First-principles data

| compound | space group | case | functional | magnetization M [Bohr magnetons per atom] | measured |
|---|---|---|---|---|---|
| tetragonal V2MnFe(110) surface | P4/mmm | 8.0 Å film | BLYP | 0.08 | - |
| B2 FeRh | Pm-3m | - | DFT-PBEsol | 2.11 | saturation moment per atom 1.85 μB (CsCl-type, polycrystal, 52.0 at.% Rh; high-temperature ferromagnetic phase, extrapolated to 0 K, magnetization) |